Ge(100)-(2×1) with one OH and one H coadsorbed on each dimer in a non-alternating arrangement along the row, Cl atom (in Cl3Si; bonded to Si; one of 3 alike) of the adsorbed product of the step O-H* + SiCl4 → O-SiCl3* + HCl, 0.78 nm⁻² coverage / PBEsol ΔSCF on r2SCAN+rVV10 geometries (remark: not checked against measurements; the product may have lower forms) / core-level Cl 2p3/2 binding-energy shift (relative to Cl bonded to Si in gaseous SiCl4) -1.71 eV
pristine molybdenum (110) substrate, Cl atom (bonded to Si) of intact adsorbed SiH3Cl, 0.89 nm⁻² coverage / RPBE ΔSCF on r2SCAN+rVV10 geometries (remark: not checked against measurements; at best metastable, as a reacted form is lower) / core-level Cl 2p3/2 binding-energy shift (relative to Cl bonded to Si in gaseous SiH3Cl, after adding the adsorbate-free surface's work function) -2.41 eV
amorphous HfO2 with 6.7 F per nm², Cl atom (bonded to B, and to Hf of the surface; Cl-B 1.97 Å, Cl-surface Hf 2.62 Å) of intact adsorbed BCl3, coverage 0.84 per nm² / r2SCAN ΔSCF on r2SCAN+rVV10 geometries (remark: not checked against measurements; one small patch, and a learned potential made the glass; the surface is metastable, as it has a lower form) / core-level Cl 2p3/2 binding-energy shift (relative to Cl bonded to B in gaseous BCl3) -1.78 eV / initial-state part of the Cl 2p3/2 shift (relative to Cl bonded to B in gaseous BCl3) -0.17 eV / final-state (screening) part of the Cl 2p3/2 shift (relative to Cl bonded to B in gaseous BCl3) -1.61 eV
pristine tungsten (110) substrate, Cl atom (bonded to 3 W of the surface) of the adsorbed product of the step BCl3 → BCl2* + Cl*, 0.88 nm⁻² coverage / RPBE ΔSCF on r2SCAN+rVV10 geometries (remark: not checked against measurements; the product may have lower forms) / core-level Cl 2p3/2 binding-energy shift (relative to Cl bonded to B in gaseous BCl3, after adding the adsorbate-free surface's work function) -2.42 eV
bare, unpassivated (10-10) GaN, Cl atom (bonded to Ga of the surface) of reacted SiCl4 (split into Cl3Si (on Ga and N) and Cl (on Ga)), 1.01 nm⁻² coverage / r2SCAN ΔSCF on r2SCAN+rVV10 geometries (remark: not checked against measurements; other products may be lower) / core-level Cl 2p3/2 binding-energy shift (relative to Cl bonded to Si in gaseous SiCl4) -3.38 eV / initial-state part of the Cl 2p3/2 shift (relative to Cl bonded to Si in gaseous SiCl4) -1.65 eV / final-state (screening) part of the Cl 2p3/2 shift (relative to Cl bonded to Si in gaseous SiCl4) -1.73 eV
bare (0001) face of beta-Si3N4, Cl atom (bonded to Cl) of intact adsorbed Cl2, 0.67 nm⁻² coverage / PBEsol ΔSCF on r2SCAN+rVV10 geometries (remark: not checked against measurements; the surface is metastable, as it has a lower form; at best metastable, as a reacted form is lower; less sure, as electrons probably drifted into a level that the hole pulls down) / core-level Cl 2p3/2 binding-energy shift (relative to Cl bonded to Cl in gaseous Cl2) -3.52 eV
pristine rhodium (111) substrate, Cl atom (bonded to Si, and to Rh of the surface; one of 3 alike) of intact adsorbed SiHCl3, 1.01 nm⁻² coverage / PBEsol ΔSCF on r2SCAN+rVV10 geometries (remark: not checked against measurements; at best metastable, as a reacted form is lower) / core-level Cl 2p3/2 binding-energy shift (relative to Cl bonded to Si in gaseous SiHCl3, after adding the adsorbate-free surface's work function) -1.03 eV
hydroxylated anatase TiO2(001) slab with 4.7 terminally bound OH per nm² of surface, Cl atom (bonded to 2 F, and to O of the surface) of intact adsorbed ClF3, 0.78 nm⁻² coverage / PBEsol ΔSCF on r2SCAN+rVV10 geometries (remark: not checked against measurements; the real surface's full reconstruction is left out; partly dissociated, with a bond stretched by over 18%; less sure, as electrons probably drifted into a level that the hole pulls down; functionals disagree widely) / core-level Cl 2p3/2 binding-energy shift (relative to Cl bonded to 3 F in gaseous ClF3) -4.02 eV
bare AlN(10-10), Cl atom (bonded to Si; one of 4 alike) of intact adsorbed Si2Cl6, coverage 1.08 per nm² / PBEsol ΔSCF on r2SCAN+rVV10 geometries (remark: not checked against measurements; at best metastable, as a reacted form is lower) / core-level Cl 2p3/2 binding-energy shift (relative to Cl bonded to Si in gaseous Si2Cl6) -0.63 eV
bare Ir(111), Cl atom (bonded to W, and to Ir of the surface; Cl-W 2.55 Å, Cl-surface Ir 2.40 Å; one of 2 alike) of intact adsorbed WCl5, coverage 0.98 per nm² / PBEsol ΔSCF on r2SCAN+rVV10 geometries (remark: not checked against measurements) / core-level Cl 2p3/2 binding-energy shift (relative to Cl bonded to H in gaseous HCl, after adding the adsorbate-free surface's work function) -3.43 eV